First-principles data

## trisilylamine adsorbed on GaN(0001), with OH on three in four of the top Ga atoms and H2O on the rest, adsorbed without dissociation, 0.95/nm²
r2SCAN+rVV10 results
remark: the slab has an unscreened polarization field; the surface is metastable, as it has a lower form
min. nonbonded d(Si···O), Si in adsorbate, O in surface: 3.19 Å